(101)-oriented alpha-cristobalite SiO2 with 4.9 Q3 Si-OH surface sites per nm², band of the O-H stretch of weakly hydrogen-bonded OH bonded to Si (the higher in wavenumber of 2 such; 2 modes per cell) at the reacting site before the step O-SiMe3* + MoO2Cl2 → O-MoO2Cl* + SiMe3Cl (earlier: SiMe3(NMe2) binds at O-H and loses NMe2 as HNMe2), simulation cell of 1.6 nm² / rev-vdW-DF2 (remark: not checked against measurements) / surface-normal component of the infrared intensity per cell: 1.4 km/mol